Calculated properties

| Crystal | Symmetry | Case | Method | Remark | Result |
|---|---|---|---|---|---|
| bare monoclinic ZrO2(-111) | - | F atom (bonded to Si; F-Si 1.58 Å) of intact adsorbed SiF4, coverage 0.75 per nm² | PBEsol ΔSCF on r2SCAN+rVV10 geometries | not checked against measurements; at best metastable, as a reacted form is lower | F 1s binding energy minus that of F bonded to Si in gaseous SiF4 -3.16 eV |
| α-cristobalite SiO2(101) slab with single (Q3) silanols at a coverage of 4.9 nm⁻² | - | F atom (in F4H3N2W; bonded to W) of the adsorbed product of the step O-WF5* + N2H4 → O-WF4(NHNH2)* + HF (earlier: WF6 binds at O-H and loses F as HF), adsorption density 0.61 nm⁻² | PBEsol ΔSCF on r2SCAN+rVV10 geometries | not checked against measurements; the product may have lower forms; less sure, as electrons probably drifted into a level that the hole pulls down | F 1s binding energy minus that of F bonded to W in gaseous WF6 -2.20 eV |
| clean NiSi(010) (Pnma setting, b the shortest axis) | - | F atom (bonded to Si of the surface; one of 3 alike) of reacted ClF3 (split into Cl (on Si) and 3 × F (on Si)), adsorption density 0.89 nm⁻² | r2SCAN ΔSCF on r2SCAN+rVV10 geometries | not checked against measurements; the thin slab distorts; the surface is metastable, as it has a lower form; other products may be lower | ΔE_B(F 1s) + Φ(adsorbate-free surface), relative to the average over 3 F bonded to Cl in gaseous ClF3 -3.61 eV; initial-state part of the F 1s shift (relative to F bonded to Cl in gaseous ClF3, a mean over 3 such atoms, after adding the adsorbate-free surface's work function) -1.57 eV; final-state (screening) part of the F 1s shift (relative to F bonded to Cl in gaseous ClF3, a mean over 3 such atoms, after adding the adsorbate-free surface's work function) -2.04 eV |
| 4H-silicon carbide | P63mc | F substituting for C neighboring Mg substituting for Si, 4H polytype, charge -1, on the C site with 4 Si at 1.89 Å and the Si site with 4 C at 1.89 to 1.90 Å, atom: F with 1 Si at 1.64 Å and 1 Mg at 1.90 Å, part of the defect | r2SCAN ΔSCF | such values missed their lab check, which had only other elements | F 1s BE shift referenced to the fluorine-on-carbon defect with charge +1 -1.21 eV; F 1s BE shift due to initial-state effects, relative to the F-on-C defect at q = +1 -1.56 eV; core-hole screening contribution to the F 1s binding-energy shift with respect to substitutional F_C with charge +1 0.35 eV |